At the r2SCAN level, the crystalline Nb3TaN4/amorphous HfO2 interface (remark: a learned potential made the glass; this method failed its lab check) shows a WF_eff of 3.540 eV.
At the r2SCAN level, the Nb3Pt/amorphous SiO2 interface (remark: a learned potential made the glass) shows a WF_eff of 4.119 eV and a separated-electrode WF of 3.970 eV.